{"formula": "TlZr₂BBr₂", "sg": "P3̄m1", "xc": "r2SCAN", "formation energy from the elements [eV/atom]": -1.07}
{"formula": "Pb₂Al₂O₅", "sg": "Ima2", "xc": "r2SCAN", "formation energy from the elements [eV/atom]": -2.24}
{"formula": "YPd2Sn", "sg": "Fm-3m", "xc": "r2SCAN+rVV10", "formation energy from the elements [eV/atom]": -0.91}
{"formula": "orthorhombic LaScO3", "sg": "Pnma", "xc": "r2SCAN", "formation energy from the elements [eV/atom]": -3.83}
{"formula": "Cs₂Cu₇Te₂Se₄", "sg": "Cmm2", "xc": "r2SCAN", "formation energy from the elements [eV/atom]": -0.45}
{"formula": "La2MgAl2S7", "sg": "P21", "xc": "r2SCAN", "formation energy from the elements [eV/atom]": -1.84}
{"formula": "BaSrFe₂O₆", "sg": "P4/mmm", "xc": "r2SCAN+U", "formation energy from the elements [eV/atom]": -2.20}
{"formula": "BaCo₂Ge₂", "sg": "I4/mmm", "xc": "r2SCAN", "formation energy from the elements [eV/atom]": -0.33}
{"formula": "KCaPO₄", "sg": "P3m1", "xc": "r2SCAN+rVV10", "formation energy from the elements [eV/atom]": -2.87}
{"formula": "ScHfOs₂", "sg": "Fm3̄m", "xc": "r2SCAN", "formation energy from the elements [eV/atom]": -0.61}
{"formula": "Rb2Pt3Tl5", "sg": "R-3m", "xc": "r2SCAN", "formation energy from the elements [eV/atom]": -0.23}
{"formula": "GdS", "sg": "Fm3̄m", "expt.": "formation enthalpy -440 kJ/mol (298 K, solution calorimetry)", "xc": "r2SCAN", "formation energy from the elements [eV/atom]": -2.27}
{"formula": "Pt₂CuAl", "sg": "Fm3̄m", "xc": "r2SCAN", "formation energy from the elements [eV/atom]": -0.70}
{"formula": "K3CuO", "sg": "Pm-3m", "xc": "r2SCAN+rVV10", "formation energy from the elements [eV/atom]": -0.46}
{"formula": "K4Li2BiSb", "sg": "Amm2", "xc": "HSE06+D3", "formation energy from the elements [eV/atom]": -0.55}
{"formula": "IrAs", "sg": "P6₃/mmc", "xc": "PBE", "formation energy from the elements [eV/atom]": -0.09}
{"formula": "MgSb₂As₂", "sg": "P4₁2₁2", "xc": "r2SCAN", "formation energy from the elements [eV/atom]": -0.25}
{"formula": "Y2Ni6In", "sg": "I41/amd", "xc": "r2SCAN", "formation energy from the elements [eV/atom]": -0.35}
{"formula": "LiLaTe₂", "sg": "I4₁/amd", "xc": "r2SCAN+rVV10", "formation energy from the elements [eV/atom]": -1.57}
{"formula": "K₄Ca(CN₂)₃", "sg": "R3̄m", "xc": "HSE06", "formation energy from the elements [eV/atom]": -0.59}
{"formula": "CoNiP", "sg": "Pnma", "xc": "LDA", "formation energy from the elements [eV/atom]": -0.71}
{"formula": "KNa₂BaH₅", "sg": "C2", "xc": "r2SCAN", "formation energy from the elements [eV/atom]": -0.37}
{"formula": "ThAs₂", "sg": "P4/nmm", "xc": "r2SCAN", "formation energy from the elements [eV/atom]": -1.21}
{"formula": "Ta₃Nb₂Sb₄", "sg": "Cm", "xc": "PBE", "formation energy from the elements [eV/atom]": -0.23}
{"formula": "LaPtP", "sg": "I4₁md", "xc": "r2SCAN+rVV10", "formation energy from the elements [eV/atom]": -1.54}
{"formula": "ThSiO₄", "sg": "P2₁/c", "expt.": "formation enthalpy -2110.8 kJ/mol (huttonite, 298.15 K)", "xc": "r2SCAN+rVV10", "formation energy from the elements [eV/atom]": -3.67}
{"formula": "LaAl₆", "sg": "P4₂/mnm", "xc": "r2SCAN", "formation energy from the elements [eV/atom]": -0.24}
{"formula": "UB2", "sg": "P6/mmm", "expt.": "formation enthalpy -39.3 kcal/mol (298 K)", "xc": "PBE", "formation energy from the elements [eV/atom]": -0.59}
{"formula": "LiMgPd", "sg": "Cmmm", "xc": "r2SCAN", "formation energy from the elements [eV/atom]": -0.47}
{"formula": "YSc₄CO₄", "sg": "I4/m", "xc": "r2SCAN", "formation energy from the elements [eV/atom]": -2.73}
{"formula": "MnP-type PdGe", "sg": "Pnma", "xc": "r2SCAN", "formation energy from the elements [eV/atom]": -0.42}
{"formula": "YPd", "sg": "Pm-3m", "expt.": "YPd (phase not stated): formation enthalpy -190 kJ/mol (298 K, high temperature calorimetry)", "xc": "PBE", "formation energy from the elements [eV/atom]": -0.88}